Computed values

- 4H-silicon carbide, vacancy on the Si sublattice paired with a B atom occupying a C lattice site, on the hexagonal site of Si and the quasi-cubic site of C, net spin 2 μB at charge -1 and 1 μB at charge -2: HSE06 + one-dimensional multiphonon theory (remark: the same atoms are lower as another defect; the carrier changes its orbital on the way; from an extrapolated curve; such values missed their lab check badly, and real capture can be far faster) direct multiphonon electron capture cross-section at room temperature, charge state -1 1.4e-18 cm², direct multiphonon electron capture cross-section at 150 K, charge state -1 3.2e-19 cm², direct multiphonon electron capture cross-section at 450 K, charge state -1 3.3e-18 cm², electron capture coefficient C_n at room temperature by direct multiphonon capture, initial charge state -1 2.8e-11 cm³/s, thermal activation energy of σ_n near 300 K, electron capture at q = -1 0.05 eV
- α-Al2O3 (R-3c), C on O's site next to a vacancy of O, net spin 1 μB at charge +3 and 0 μB at charge +2: HSE06 + one-dimensional multiphonon theory (remark: it has rearranged away from the named sites; one charge is never the lowest (negative U); the repulsion is overstated; such values missed their lab check badly, and real capture can be far faster) hole-capture cross section of the +2 charge state at room temperature, direct multiphonon process 3.7e-22 cm², hole-capture cross section of the +2 charge state at 150 K, direct multiphonon process 8.5e-24 cm², hole-capture cross section of the +2 charge state at 450 K, direct multiphonon process 2.4e-21 cm², hole trapping coefficient at room temperature via direct multiphonon emission, trap charge state +2 prior to capture 3e-15 cm³/s, apparent activation energy E_σ for hole capture at charge +2, from the cross-section near 300 K 0.13 eV
- β-Ga2O3 (C2/m), vacancy of Ga next to interstitial H, on the Ga site with 4 O neighbours at a mean 1.84 Å, net spin 2 μB at charge +2 and 1 μB at charge +1: r²SCAN + one-dimensional multiphonon theory with HSE06 coupling (remark: the same atoms are lower as another defect; one vibration describes it poorly; the host also self-traps holes; from an extrapolated curve; the repulsion is overstated; such values missed their lab check badly, and real capture can be far faster) hole-capture cross section of the +1 charge state at room temperature, direct multiphonon process 3e-24 cm²